Crystal & Symmetry & Case & Functional & Remark & Result \\
\hline
InGaSe2 & P3m1 & sheet, 2 layers & optB86b-vdW & doubtful & E_vac − E_VBM 5.88 eV \\
tetragonal titanium tantalum niobium carbide TiTaNbC3 & I4mm, tetragonal & - & r2SCAN+rVV10 & - & electronic DOS in a window of about ±0.2 eV centered on the Fermi energy 0.315 states/eV per atom \\
trigonal tungsten molybdenum carbide WMoC & P3m1, trigonal & - & PBEsol & without LO-TO splitting & highest Γ-point phonon frequency 638 cm⁻¹ \\
triclinic scandium indium nitride ScInN2 & P-1, triclinic & neutral vacant nitrogen site (Va(N)) (next to 4 In and 2 Sc), 24-atom supercell, referenced to the pure elements & PET-OMat-S (machine-learned potential) & - & defect formation enthalpy ΔH_f 1.50 eV \\
orthorhombic lithium titanium oxide LiTi2O4 & Imm2, orthorhombic & - & r2SCAN+D3(BJ) & - & electronic DOS in a window of about ±0.2 eV centered on the Fermi energy 0.203 states/eV per atom \\
orthorhombic ruthenium silicide Ru5Si3 & Pbam, orthorhombic & - & BLYP & - & calculated electronic band gap 0.00 eV \\
orthorhombic Cd3ZnS2Se2 & Cmm2, orthorhombic & - & LDA & - & formation energy -0.63 eV atom⁻¹ \\
monoclinic K2Y2S3O & Pm, monoclinic & - & PBEsol & - & density 3.279 g/cm3; mean NN distance 2.624 Å; cell parameter a 6.683 Å; unit cell dimension b 3.843 Å; lattice constant c 7.609 Å; angle β between the conventional lattice vectors a and c 107.4 deg \\
rhombohedral lithium tantalum niobium oxide Li2TaNbO6 & R3, rhombohedral & neutral vacant lithium site (Va(Li)) (site 1 of 2), 40-atom supercell, referenced to the pure elements & PBEsol & - & defect formation enthalpy ΔH_f 5.16 eV \\
monoclinic manganese niobium silicide MnNbSi2 & P2_1, monoclinic & (001)-oriented surface, t_film = 4.8 Å & PBEsol & doubtful & mean NN distance 2.349 Å; slab thickness between the outermost nuclei 3.947 Å; shortest interatomic contact 2.314 Å \\
MnP-type NiSi & Pnma, orthorhombic & (100)-oriented surface, t_film = 5.1 Å & PBE & - & surface formation energy 2.10 J m-2 \\
rhombohedral cadmium zinc sulfide CdZn4S5 & R3m, rhombohedral & - & PET-OMat-S+D3(BJ) (machine-learned potential) & - & bulk elastic modulus 71 GPa \\